compound, symmetry, system, method, result
Na2FeBr4, Cmmm, -, LDA, largest on-site spin moment 3.547 μ_B
MoSn2O6, P42/mnm, -, r2SCAN, largest on-site spin moment 1.260 μ_B
Ba (barium), -, "film with its surfaces parallel to the (0001) planes, about 14 Å thick, with Eu for the outermost Ba", HSE12, largest on-site spin moment 6.849 μ_B
(100) Cs2NiBr5 surface, I4mm, 7.5 Å film, PBEsol, largest on-site spin moment 0.638 μ_B
(11-20) HNiOCl surface, P63mc, 5.0 Å film, HISS, largest on-site spin moment 1.760 μ_B
NpOS, P4/nmm, -, PBEsol+SOC, largest on-site spin moment 2.744 μ_B; maximum magnitude of the site-projected orbital moment 2.472 μ_B
NiAsO4, I41md, "(110) surface, 13.2 Å film", PBEsol, largest on-site spin moment 0.793 μ_B
Pr2Ni2ON3, Fmmm, -, HSE06, largest on-site spin moment 1.796 μ_B